First-principles data

[harmonic transition-state theory on rev-vdW-DF2] cyclo[CH(CH3)CH2CH2CH2CH2]_ads → cyclo[C(CH3)CH2CH2CH2CH2]_ads + H_ads at the ruthenium (0001) surface (remark: this method missed its lab check on barriers): log₁₀ of the forward rate constant kf (s⁻¹) at 200 °C = 5.4, log₁₀ of the forward rate constant kf (s⁻¹) at 300 °C = 6.6, log₁₀ of the forward rate constant kf (s⁻¹) at 400 °C = 7.5, 300 °C reverse rate constant per site at unit coverages, log10(k/s⁻¹) = 6.4, log10 of the reactive sticking coefficient at 300 °C = -3.3
[harmonic transition-state theory on r2SCAN+rVV10//rev-vdW-DF2] AlH3Br* → AlH2Br* + H* on the Al-terminated Al3Ti(110) surface (remark: the same calculation in rev-vdW-DF2 missed its lab check on barriers): log₁₀ of the forward rate constant kf (s⁻¹) at 200 °C = 12.2, log₁₀ of the forward rate constant kf (s⁻¹) at 300 °C = 12.4, log₁₀ of the forward rate constant kf (s⁻¹) at 400 °C = 12.6, 300 °C reverse rate constant per site at unit coverages, log10(k/s⁻¹) = 11.7
[harmonic transition-state theory on rev-vdW-DF2] dissociation step *Ti(HF)(NH)F2 → *Ti(NH)F2 + *HF on the (100) facet of TiN terminated by both N and Ti (remark: this method missed its lab check on barriers; freeing the products takes more than this barrier; no saddle, as the path falls straight to the products; a reactant or product has no intact minimum): log₁₀ of the forward rate constant kf (s⁻¹) at 200 °C = 11.7, log₁₀ of the forward rate constant kf (s⁻¹) at 300 °C = 12.0, log₁₀ of the forward rate constant kf (s⁻¹) at 400 °C = 12.1
[harmonic transition-state theory on rev-vdW-DF2] loss of one Br atom from adsorbed SiBr3Cl to the surface, forming SiBr2Cl* and Br*, on Si-terminated WSi2(112) in the tetragonal phase (remark: this method missed its lab check on barriers): log₁₀ of the forward rate constant kf (s⁻¹) at 200 °C = 9.0, log₁₀ of the forward rate constant kf (s⁻¹) at 300 °C = 9.6, log₁₀ of the forward rate constant kf (s⁻¹) at 400 °C = 10.1, 300 °C reverse rate constant per site at unit coverages, log10(k/s⁻¹) = -5.1, log10 of the reactive sticking coefficient at 300 °C = -3.2
[harmonic transition-state theory on RPBE//rev-vdW-DF2] SiF2I2(ads) → SiFI2(ads) + F(ads) on Si-terminated IrSi(011) (axes b < a < c) (remark: only an estimate, as no saddle converged; the reactant is unbound in this method, so this means little): log₁₀ of the forward rate constant kf (s⁻¹) at 200 °C = 7.0, log₁₀ of the forward rate constant kf (s⁻¹) at 300 °C = 8.1, log₁₀ of the forward rate constant kf (s⁻¹) at 400 °C = 8.8
[harmonic transition-state theory on RPBE//rev-vdW-DF2] H2O* → OH* + H* on Ir(111) precovered with 9.7 O/nm², A = 1.03 nm² (remark: the layer rearranges into a higher form than its reference, and a lower one may exist; the search may have missed a lower arrangement of the layer; the reactant is unbound in this method, so this means little): log₁₀ of the forward rate constant kf (s⁻¹) at 200 °C = -0.4, log₁₀ of the forward rate constant kf (s⁻¹) at 300 °C = 1.8, log₁₀ of the forward rate constant kf (s⁻¹) at 400 °C = 3.4
[harmonic transition-state theory on rev-vdW-DF2] the reaction BHCl2* → BCl2* + H* on Rh(111) (remark: this method missed its lab check on barriers): log₁₀ of the forward rate constant kf (s⁻¹) at 200 °C = 13.0, log₁₀ of the forward rate constant kf (s⁻¹) at 300 °C = 13.1, log₁₀ of the forward rate constant kf (s⁻¹) at 400 °C = 13.1, 300 °C reverse rate constant per site at unit coverages, log10(k/s⁻¹) = 10.3, log10 of the reactive sticking coefficient at 300 °C = 0.0
[harmonic transition-state theory on optB88-vdW//rev-vdW-DF2] BHCl* dissociation to BH* + Cl* at the (111) surface of copper (remark: the same calculation in rev-vdW-DF2 missed its lab check on barriers): log₁₀ of the forward rate constant kf (s⁻¹) at 200 °C = 7.9, log₁₀ of the forward rate constant kf (s⁻¹) at 300 °C = 8.8, log₁₀ of the forward rate constant kf (s⁻¹) at 400 °C = 9.4, 300 °C reverse rate constant per site at unit coverages, log10(k/s⁻¹) = 9.1